Computed values

Compound & System & Method & Remark & Shortest bond length Zr-O [Å] & Longest bond length Zr-O [Å] & Bond length Zr-Cl (to the adsorbate) [Å] \\
\hline
hydroxylated (-111) surface of monoclinic ZrO2 with 4.5 bridging OH groups per nm² & surface Zr atom (bonded to 6 O, and to Cl of the adsorbate; 1.6 Å below the adsorbate-free surface's top heavy atom) beside the adsorbed product of the step O-H* + SiH2Cl2 → O-SiH2Cl* + HCl, coverage 0.75 per nm² & r2SCAN+rVV10 & the product may have lower forms & 2.04 & 2.29 & 2.69 \\